DFT results

Formula & Case & Theory & Remark & Log10 of the uptake rate on W(110) over that on SiO2 (250 °C) \\
\hline
bare W(110) versus amorphous SiO2 with 4.1 OH per nm² & initial uptake of WCl5 after the inhibitor bis(dimethylamino)dimethylsilane (100 Pa; a layer with a one-molecule gap in each cell wherever it stays), precursor at 10 Pa & transition-state theory on optB88-vdW//r²SCAN+rVV10 (no better than guessing on published processes) & r2SCAN+rVV10 missed its lab check on sticking probabilities; first steps on ideal surfaces, not a film's selectivity; one patch of a glass that a learned potential made; the slab has a lower form; this approach missed its lab check on selectivity; uptake on W(110) may be too high & 3.9 \\